First-principles data

| compound | space group | system | theory | remark | E_vac − E_F [eV] |
|---|---|---|---|---|---|
| AlRu | - | film, in (110) orientation,, around 12 Å in thickness | DFT-PBE | - | 4.71 |
| Mn2IrPt | C2/m | (001) surface, 4.3 Å film | DFT-PBEsol | not the ground state | 4.79 |